{"compound": "beta-NaGaO2(011)", "method": "r2SCAN", "surface formation energy [J/m2]": 1.25}
{"compound": "orthorhombic ZnSbTe(001)", "space_group": "Pnma, No. 62", "method": "r2SCAN", "surface formation energy [J/m2]": 0.19}
{"compound": "Nb3VWReB4", "space_group": "Pm", "system": "(111) surface", "method": "r2SCAN", "surface formation energy [J/m2]": 3.34}
{"compound": "rhombohedral lithium silver tantalum oxide (LiAg3Ta4O12)", "space_group": "R3c, No. 161", "system": "(11-20) facet", "method": "r2SCAN", "surface formation energy [J/m2]": 1.43}